Calculations on wurtzite GaN doped with 16.7% Lu on the cation sites ((0001) film, 0% biaxial strain, one Ga$_{40}$Lu$_8$N$_{48}$ SQS) with GGA-PBEsol (remark: not checked against measurements) yield an a-axis length of 3.269 Å and a c of 5.238 Å.
With rev-vdW-DF2//r2SCAN+rVV10, we obtain for the reaction Y* + Hacac(g) → Y(acac)* + H* (on O) at a top Y atom (originally bonded to 5 O) on bare bixbyite Y2O3(111) (1.94 nm² cell) (remark: not checked against measurements; a state may be metastable) a ligand uptake energy (negative = exothermic) of -2.82 eV.
With rev-vdW-DF2, we obtain for the reaction (CH3)2NNH2* → N(CH3)2* + NH2* on Ir(111) precovered with 9.7 F per nm² (1.03 nm² cell) (remark: this method missed its lab check on clean surfaces' barriers; the barrier may be too low, as DFT didn't follow the whole path; any barrier to entering the layer is left out) an energy of the activated complex relative to the reactant in the gas phase of -2.98 eV.
With RPBE, we obtain for a Rh-for-Cu substitution in copper dialuminide (I4/mcm, No. 140) (remark: not checked against measurements) an E$_f$ − E$_f$,min for Rh sites, Cu-rich limit bounded by zero native defect formation energy of 0.00 eV, an E$_f$ − E$_f$,min for Rh sites, Al-rich limit bounded by zero native defect formation energy of 0.00 eV and a ΔE$_f$ relative to the most stable Rh site (midpoint chemical potentials) of 0.00 eV.
Calculations on interstitial Mo in cubic gallium monoarsenide (1 × 10²⁰ neutral defects per cubic centimeter) with PBEsol (partly with r2SCAN force constants) + T-matrix and Boltzmann transport (remark: the same calculation in r2SCAN missed its lab check; from a small supercell, whose images affect the defect strongly; the force constants are rough) yield a mean phonon relaxation rate due to defect scattering at 0.5 THz of 0.080 ns⁻¹, a mean phonon relaxation rate due to defect scattering at 1 THz of 2.4 ns⁻¹, a mean phonon relaxation rate due to defect scattering at 1.5 THz of 130 ns⁻¹, a mean phonon relaxation rate due to defect scattering at 2 THz of 110 ns⁻¹, a mean phonon relaxation rate due to defect scattering at 3 THz of 89 ns⁻¹ and a mean phonon relaxation rate due to defect scattering at 4 THz of 66 ns⁻¹.
Calculations on the band of the antisymmetric N-H stretch of weakly hydrogen-bonded NH2 bonded to Si (one mode per cell) at the reacting site before the step N-H* + SiH2I2 → N-SiH2I* + HI on β-Si$_3$N$_4$(0001) with 6.0 NH$_2$/nm² and 6.0 NH/nm² (in-plane cell area of 1.5 nm²) with GGA-PBEsol (remark: such values missed their lab check in r2SCAN+rVV10) yield a harmonic vibrational frequency of 3509 1/cm.
Calculations on a Sn-for-Zn substitution in sphalerite zinc telluride with HSE yield a zero-phonon line for electron capture in charge state +1 of 1.30 eV, a structural relaxation energy after a defect of charge +1 captures an electron of 0.51 eV, a photoluminescence peak energy for radiative recombination of a conduction-band electron with the defect in charge state +1 of 0.78 eV and an emission FWHM at room temperature for electron capture in charge state +1 of 0.39 eV.
Calculations on H interstitial near the amorphous HfO$_2$/amorphous InGa$_3$Zn$_2$O$_8$ interface (0.9 Å from interface 1 in a-InGa$_3$Zn$_2$O$_8$, bonded to 1 O for q = +1 and to 1 O for q = -1) with HSE (remark: one site in one model; the H stays a proton, with its electrons on the stack's own atoms; this method missed its lab check) yield an isotropic 115In hyperfine parameter at the most spin-polarized atom in charge state 0 of 4647.9 MHz.
With HSE06//r2SCAN+rVV10, we obtain for F-substituted α-quartz SiO$_2$(0001) (4.9 O nm⁻² removed from the clean siloxane surface, 2 F added per O removed) (surface area of 1.44 nm² per cell) (remark: a rebuilt layer, which a real surface needn't reach) a valence band edge of the top half of the slab, referenced to the vacuum level of -10.50 eV and an E$_{LUMO}$ − E$_{vac}$ for the upper half of the slab of -1.87 eV.
With LDA on r2SCAN+rVV10 geometries, we obtain for a free-standing (001) film of 6 cation layers cut from monoclinic (P21/c) ZrO2 (with 2 × (O replaced by NH) on each face per 27 Å² cell) (remark: not checked against measurements; sensitive to the arrangement of H) a magnitude of the vacuum-level offset between the two faces of 0.00 eV.
With a collision-limit estimate on ωB97M-V//PBE0-D3(BJ), we obtain for the gas-phase reaction TiCp(OMe)3 → TiCp(OMe)2 + OMe (remark: not checked against measurements; unsure, as CCSD(T) disagrees) a log10 of an upper bound on the high-pressure rate constant in s⁻¹ at 200 °C of -16.9, a log10 of an upper bound on the high-pressure rate constant in s⁻¹ at 300 °C of -10.7 and a log10 of an upper bound on the high-pressure rate constant in s⁻¹ at 400 °C of -6.3.
With r2SCAN+SOC, we obtain for L12 InZr$_3$ (r2SCAN-optimized geometry) a ⟨v$_F$⟩ of 4.23 ×10⁵ m/s.
With DD-PBE0, we obtain for N-doped amorphous Ga-Zn-O (one N_O, Ga:Zn = 5:1) (O site originally coordinated by three Ga atoms at 1.79, 1.88 and 1.91 Å) (remark: a learned potential made the glass; not checked against measurements, and a related check on crystals missed; a single hole may be bound too weakly; one site in one model) a trap depth E$_c$ − E$_t$ (+/0) of 2.55 eV, a trap depth E$_c$ − E$_t$ (0/-) of 2.35 eV, a trap level E$_t$ − E$_v$ (+/0) of 2.08 eV and a trap level E$_t$ − E$_v$ (0/-) of 2.27 eV.
With r2SCAN-D4/SMD//B3LYP-D4, we obtain for HF$_2$⁻-induced Si–N bond breaking in water at the Si(OH)-NH vertex of a Si$_4$(NH)$_6$ cage that represents silicon nitride and carries H at its remaining vertices (microsolvated by 3 additional H2O, c(etchant) = 1 mol/L, direct path without an adduct) (remark: this method missed its lab check; ωB97M-V's Si-N barriers are far below those from measured etch rates) a Gibbs free energy barrier at 25 °C (largest rise from the reactants or any preceding minimum) of 27.7 kJ/mol and a lg(k/s⁻¹) per bond from Eyring theory at 25 °C and c(etchant) = 1 mol/L of 7.9.
With GGA-PBEsol, we obtain for the Σ43 (335)[1-10] symmetric tilt grain boundary in bcc W (remark: not checked against measurements) a work of separation into two free surfaces of 5.77 J m⁻².
With r2SCAN + harmonic transition-state theory, we obtain for an O vacancy near the HfO$_2$/SiO$_2$/Si$_{0.75}$Ge$_{0.25}$(001) interface (Si$_{0.75}$Ge$_{0.25}$ strained to Si) (0.7 Å into the amorphous SiO2 from interface 1, the upper (001) face of Si0.75Ge0.25 against SiO2, total charge +1, reaction: among the atoms of Si-H-Si, a step that breaks Si-H and forms Si-Si and O-H) (remark: one path at one site in one model; a more direct path may be much lower; only H's modes are counted; no tunnelling; not checked against measurements) a factor by which the forward reaction is faster with hydrogen than with deuterium at 125 °C of 1.8 and a factor by which the forward reaction is faster with hydrogen than with deuterium at 400 °C of 1.6.
With r²SCAN, we obtain for polar orthorhombic (Pca21) HfO2 with Al on 12.5% of the cation sites, Ti on 6.25% of the cation sites and compensating vacancies on 3.12% of the O sites (stress-free, one quasi-random Hf26Al4Ti2O62 cell) (remark: not checked against measurements; the polar phase is strongly distorted) a one third of the trace of the optical dielectric tensor of 4.58.
With transition-state theory on optB88-vdW//r2SCAN+rVV10, we obtain for the reaction Hf(NMe2)4 → Hf(NMe2)3* + NMe2* (Hf(NMe2)4 = tetrakis(dimethylamido)hafnium) at a full inhibitor layer of aniline (bound by aniline → C6H6N* + H*; 4.5 per nm²) on bare C54-TiSi2(001) (1.57 nm² cell, gas at 10 Pa) (remark: not checked against measurements; from a constrained structure, not a true saddle; other bonds change too; the final products' energy is unknown; the slab has a lower form; with estimated vibrations) a log10 of the site-normalised net rate (s⁻¹) at 150 °C, parallel reactions not considered of -54.9, a log10 of the site-normalised net rate (s⁻¹) at 250 °C, parallel reactions not considered of -45.8 and a log10 of the site-normalised net rate (s⁻¹) at 350 °C, parallel reactions not considered of -39.5.
With DFT-LDA, we obtain for tetragonal (P42/nmc) ZrO2 with Ca on 3.12% of the cation sites and compensating vacancies on 1.56% of the O sites (clamped to the polar phase's (111) plane at -1% biaxial strain, in its own lowest orientation, one quasi-random Zr31CaO63 cell) (remark: not checked against measurements) a minimum pseudocubic lattice parameter of 5.032 Å, a median of the three pseudocubic lattice parameters of 5.032 Å and a longest cell edge in the pseudocubic setting of 5.109 Å.
With GGA-PBEsol, we obtain for Zn-doped tetragonal (P42/nmc) Hf$_{0.5}$Zr$_{0.5}$O$_2$ with Zn on 6.25% of cation sites and compensating vacancies on 3.12% of O sites (σ = 0, single SQS configuration, Hf$_{15}$Zr$_{15}$Zn$_2$O$_{62}$) (remark: not checked against measurements) a minimum pseudocubic lattice parameter of 5.059 Å, a median of the three pseudocubic lattice parameters of 5.066 Å and a longest cell edge in the pseudocubic setting of 5.149 Å.
Calculations on the reaction O-H* + SiPh(OMe)3 → O-SiPh(OMe)2* + MeOH (first ligand exchange) on α-Al$_2$O$_3$(0001), hydroxylated, 15.3 bridging OH groups/nm² (A = 1.37 nm² per surface cell) with transition-state theory on rev-vdW-DF2//r2SCAN+rVV10 (remark: r2SCAN+rVV10 missed its lab check on barriers; a higher saddle may lie on the way) yield a common logarithm of the rate constant in s⁻¹ for the adsorbed reactant to cross the barrier at 100 °C of -3.0, a common logarithm of the rate constant in s⁻¹ for the adsorbed reactant to cross the barrier at 200 °C of 0.2, a common logarithm of the rate constant in s⁻¹ for the adsorbed reactant to cross the barrier at 300 °C of 2.3 and a common logarithm of the rate constant in s⁻¹ for the adsorbed reactant to cross the barrier at 400 °C of 3.8.
Calculations on dichlorobis(cyclopentadienyl)hafnium adsorbed on a full inhibitor layer of acetic acid (bound by AcOH → C2H3O2* + ½ H2; 6.7 per nm²) on bare (111) face of copper (A = 1.48 nm² per cell) with transition-state theory on optB88-vdW//r2SCAN+rVV10 (remark: not checked against measurements; with estimated vibrations) yield a lg(k$_{des}$/s⁻¹), molecular desorption, T = 150 °C of 12.3.
Calculations on interstitial H near the interface of amorphous HfO2 on amorphous SiO2 (3.8 Å into the amorphous HfO2 from interface 1, bonded to 1 O at charge +1, bonded to 3 Hf at charge -1, Fermi level at the VBM of amorphous HfO2, against H2 molecules) with HSE (remark: one site in one model; not checked against measurements) yield a formation energy (q = +1) of -3.56 eV, a formation energy (q = 0) of 2.48 eV and a formation energy (q = -1) of 4.33 eV.
Calculations on wurtzite AlN doped with 8.33% Sc on the cation sites ((0001) film biaxially strained by +3%, one Al$_{44}$Sc$_4$N$_{48}$ SQS, P reversal in 48 f.u., lowest path found, path unconstrained) with GGA-PBEsol (remark: not checked against measurements) yield a polarization switching barrier of 66.9 meV per formula unit.